First-principles data

Crystal, Symmetry, System, Theory, Result
antimony sulfide (Sb2S3), R-3m, "2D sheet, 1L nanosheet", PBE+D3(BJ), ionization potential (IP) 5.83 eV
titanium tantalum carbide (TiTaC2), R-3m, "(11-20)-oriented surface, 9.3 Å thick film", r2SCAN, electron work function 3.93 eV